{"formula": "gaseous MoCl5(SMe2)⁺", "case": "singlet, cation of: pentachloro(dimethyl sulfide)molybdenum", "xc": "ωB97X-D3(BJ)", "remark": "a ground state's spin is unsure", "Hirshfeld atomic charge of Mo [e]": 0.72, "algebraically smallest Hirshfeld charge of an individual chlorine atom [e]": -0.05, "maximum Hirshfeld partial charge among the Cl atoms [e]": 0.04, "Hirshfeld charge on the dimethyl sulfide ligand [e]": 0.38}
{"formula": "gaseous MoO2Cl2(py)⁺", "case": "doublet, rearranged, cation of: dichlorodioxo(pyridine)molybdenum", "xc": "ωB97X-D3(BJ)", "Hirshfeld atomic charge of Mo [e]": 0.86, "algebraically smallest Hirshfeld charge of an individual oxygen atom [e]": -0.25, "maximum Hirshfeld partial charge among the O atoms [e]": -0.20, "algebraically smallest Hirshfeld charge of an individual chlorine atom [e]": -0.14, "maximum Hirshfeld partial charge among the Cl atoms [e]": -0.08, "Hirshfeld spin population on the Mo atom": 0.80}
{"formula": "gaseous Mo(C2H4)(CO)⁺", "case": "sextet, cation of: carbonyl(ethylene)molybdenum", "xc": "ωB97X-D3(BJ)", "remark": "a ground state's spin is unsure", "Hirshfeld atomic charge of Mo [e]": 0.57, "Hirshfeld charge on the C2H4 ligand [e]": 0.26, "Hirshfeld charge of the carbonyl ligand [e]": 0.17, "Hirshfeld spin population on the Mo atom": 4.55, "Hirshfeld spin population on the ethylene ligand": 0.21, "Hirshfeld ρs(CO ligand)": 0.24}
{"formula": "gaseous MoO2Cl2(SMe2)", "case": "name: dichloro(dimethyl sulfide)dioxomolybdenum", "xc": "ωB97X-D3(BJ)", "Hirshfeld atomic charge of Mo [e]": 0.80, "Hirshfeld charge on each O atom [e]": -0.32, "algebraically smallest Hirshfeld charge of an individual chlorine atom [e]": -0.24, "maximum Hirshfeld partial charge among the Cl atoms [e]": -0.21, "Hirshfeld charge on the dimethyl sulfide ligand [e]": 0.30}